DFT results

When a Ga atom (bonded to 4 O; 3.64 Å from the defect) at interstitial H (charge -1; as a hydroxyl; nearest metals Ga at 2.4 Å, Zn at 2.5 Å, Zn at 3.1 Å, Ga at 3.1 Å and Zn at 3.2 Å) in a-GaZnO (Ga:Zn = 2:1) is calculated with r2SCAN (remark: such values missed their lab check; a learned potential made the glass; it may ionize in a larger cell; metals trap two of the electrons), the ⁷¹Ga quadrupolar coupling constant C_Q is -16.8 MHz and the quadrupolar asymmetry parameter ηQ is 0.67.
We ran r2SCAN on a Ga atom (bonded to 4 O; to 5 O without the defect; 3.20 Å from the defect) at interstitial H (charge -1; as H on metal; nearest metals Zn at 1.6 Å, Zn at 1.8 Å, Ga at 3.1 Å, Ga at 3.2 Å and Zn at 3.3 Å) in a-GaZnO (Ga:Zn = 1:1) (remark: such values missed their lab check; a learned potential made the glass; usually not the lowest form at this charge) and found that its ⁷¹Ga quadrupolar coupling constant C_Q is 35.1 MHz and its quadrupolar asymmetry parameter ηQ is 0.16.
We ran HSE06 on r2SCAN geometries on a Ga atom (bonded to 4 O; 3.80 Å from the defect) at an O vacancy holding two H (charge +2; as one H on metal and a hydroxyl; the missing O was bonded to 3 Ga; nearest metals Ga at 1.9 Å, Ga at 2.0 Å, Ga at 2.1 Å, Zn at 3.0 Å and Ga at 3.1 Å) in a-GaZnO (Ga:Zn = 5:1) (remark: such values missed their lab check; a learned potential made the glass) and found that its ⁷¹Ga quadrupolar coupling constant C_Q is 14.8 MHz.
When a Ga atom (bonded to 4 O; 3.41 Å from the defect) at an O vacancy holding two H (charge 0; as two H on metals; the missing O was bonded to 1 In, 1 Ga and 1 Zn; nearest metals Ga at 1.7 Å, Zn at 2.0 Å, In at 2.6 Å, Zn at 3.0 Å and In at 3.6 Å) in low-density amorphous InGaZnO4 (5.24 g/cm³) is calculated with LAK on r2SCAN geometries (remark: such values missed their lab check; a learned potential made the glass; includes a lasting rearrangement of the glass), the ⁷¹Ga quadrupolar coupling constant C_Q is 21.4 MHz.
When a Ga atom (bonded to 5 O; 3.78 Å from the defect) at an O vacancy (charge 0; the missing O was bonded to 3 Ga and 1 Zn; nearest metals Ga at 1.4 Å, Ga at 1.8 Å, Ga at 2.4 Å, Zn at 2.5 Å and Ga at 3.7 Å) in amorphous oxide with a metal composition of In:Ga:Zn = 1:4:1 is calculated with HSE06 on r2SCAN geometries (remark: such values missed their lab check; a learned potential made the glass), the ⁷¹Ga quadrupolar coupling constant C_Q is 11.3 MHz.
When a Ga atom (bonded to 5 O; 3.81 Å from the defect) at an O vacancy (charge +2; the missing O was bonded to 3 Ga; nearest metals Ga at 1.8 Å, Ga at 2.1 Å, Ga at 2.8 Å, In at 3.1 Å and Ga at 3.5 Å) in a-InGaO (In:Ga = 1:2) is calculated with LAK on r2SCAN geometries (remark: such values missed their lab check; a learned potential made the glass), the ⁷¹Ga quadrupolar coupling constant C_Q is -10.2 MHz.
We ran HSE06 on r2SCAN geometries on a Ga atom (bonded to 4 O; 3.55 Å from the defect) at an O vacancy with one H 4.4 Å away (charge -1; as H on metal; the missing O was bonded to 3 In; the metals nearest to the vacant site are In at 1.5 Å, In at 2.2 Å, Ga at 2.5 Å, In at 2.7 Å and In at 3.5 Å) in amorphous oxide with a metal composition of In:Ga:Zn = 3:1:2 (remark: such values missed their lab check; a learned potential made the glass; it may ionize in a larger cell; metals trap two of the electrons, and in HSE06 such forms are almost never as stable as charge +1; includes a lasting rearrangement of the glass) and found that its ⁷¹Ga quadrupolar coupling constant C_Q is -11.1 MHz.
When a Ga atom (bonded to 5 O; 3.40 Å from the defect) at an O vacancy (charge +2; the missing O was bonded to 2 In, 1 Ga and 1 Zn; nearest metals In at 2.3 Å, Zn at 2.3 Å, In at 2.9 Å, Ga at 2.9 Å and Ga at 3.4 Å) in amorphous oxide with a metal composition of In:Ga:Zn = 2:3:1 is calculated with HSE06 on r2SCAN geometries (remark: such values missed their lab check; a learned potential made the glass), the ⁷¹Ga quadrupolar coupling constant C_Q is -12.8 MHz.
We ran LAK on r2SCAN geometries on a Ga atom (bonded to 5 O; 3.93 Å from the defect) at an O vacancy (charge 0; the missing O was bonded to 4 In; nearest metals In at 1.8 Å, In at 2.1 Å, In at 2.3 Å, In at 2.7 Å and Ga at 3.7 Å) in amorphous In-Ga oxide (In:Ga = 2:1) (remark: such values missed their lab check; a learned potential made the glass; the sign means little, as η is near 1) and found that its ⁷¹Ga quadrupolar coupling constant C_Q is 12.3 MHz.
When a Ga atom (bonded to 4 O; 2.43 Å from the defect) at interstitial H (charge -1; as a hydroxyl; nearest metals Ga at 2.4 Å, Ga at 2.6 Å, Ga at 3.0 Å, Ga at 3.4 Å and Ga at 3.4 Å) in amorphous-phase Ga2O3 is calculated with r2SCAN (remark: such values missed their lab check; a learned potential made the glass; metals trap two of the electrons; includes a lasting rearrangement of the glass), the ⁷¹Ga quadrupolar coupling constant C_Q is 15.5 MHz and the quadrupolar asymmetry parameter ηQ is 0.88.
We ran LAK on r2SCAN geometries on a Ga atom (bonded to 4 O; 3.70 Å from the defect) at interstitial H (charge +1; as a hydroxyl; nearest metals Zn at 2.6 Å, In at 2.7 Å, In at 3.0 Å, In at 3.0 Å and In at 3.0 Å) in amorphous oxide with a metal composition of In:Ga:Zn = 2:1:1 (remark: such values missed their lab check; a learned potential made the glass; includes a lasting rearrangement of the glass; the sign means little, as η is near 1) and found that its ⁷¹Ga quadrupolar coupling constant C_Q is 11.8 MHz.
We ran HSE06 on r2SCAN geometries on a Ga atom (bonded to 4 O; 3.74 Å from the defect) at interstitial H (charge +1; as a hydroxyl; nearest metals Ga at 2.3 Å, Ga at 2.5 Å, Ga at 2.6 Å, Ga at 3.0 Å and Ga at 3.2 Å) in a-InGaO (In:Ga = 1:5) (remark: such values missed their lab check; a learned potential made the glass) and found that its ⁷¹Ga quadrupolar coupling constant C_Q is 24.5 MHz.